MgFeCrO4 (Imma) / r²SCAN+U / maximum phonon frequency: 686 1/cm / frequency of the highest longitudinal optical (LO) mode at the Γ point: 674 1/cm / DOS-weighted average phonon frequency ωav: 395 1/cm / θD (from mean phonon frequency): 757 K / largest phonon band gap: 15 1/cm / zero-point energy: 73.4 meV per atom
terlinguaite (Hg2OCl) / r2SCAN meta-GGA / maximum phonon frequency: 585 1/cm / frequency of the highest longitudinal optical (LO) mode at the Γ point: 584 1/cm / DOS-weighted average phonon frequency ωav: 174 1/cm / θD (from mean phonon frequency): 334 K / largest phonon band gap: 75 1/cm / zero-point energy: 32.4 meV per atom
Y2AgAu3Al4 (P-4m2) / PBEsol + spin-orbit coupling / room-temperature resistivity: 21.0 μΩ·cm
NiSO4 (Pmn2_1), absolute temperature 300 K / r²SCAN+U / lattice thermal conductivity κL: 6.5 W/(m·K) / lattice thermal conductivity κ_pure of isotopically pure material: 6.6 W/(m·K) / polycrystalline lattice thermal conductivity (100 nm grain size): 4.5 W/(m·K) / lattice thermal diffusivity αL: 2.5 mm²/s / volumetric heat capacity at constant volume: 2.57 MJ/(m³ K) / heat-capacity-weighted anharmonic linewidth (% of frequency): 1.6